ordered Sn0.25Ge0.125Si0.625 (#44) was studied in r2SCAN+SOC, where its energy of formation equals 0.14 eV per atom.
Within rVV10, C20H28Cl2O4 (#14) is found to have an energy of formation of -0.29 eV per atom.
TaNbSe (tantalum niobium selenide) (#99) was studied in MACE-MPA-0 (machine-learned potential) (remark: doubtful: it includes the strain energy of another functional's geometry), where its energy of formation equals -0.48 eV per atom.
Within LDA, Fe3Co4Ni5 (Pmm2) (remark: doubtful: it includes the strain energy of another functional's geometry) is found to have an energy of formation of -0.03 eV per atom.
Within r²SCAN, Ga5NAs3Bi (R3m) is found to have an energy of formation of -0.13 eV per atom.
Within PET-OMAD-S (machine-learned potential), Zn4GeSb3 (#221) is found to have an energy of formation of 0.18 eV per atom.
the Nb-Ir-Co compound Nb2Ir3Co3 (#187) was studied in PBEsol, where its energy of formation equals -0.40 eV per atom.
SrSnCuSe3 (strontium tin copper selenide) (#11) was studied in r²SCAN, where its energy of formation equals -0.95 eV per atom.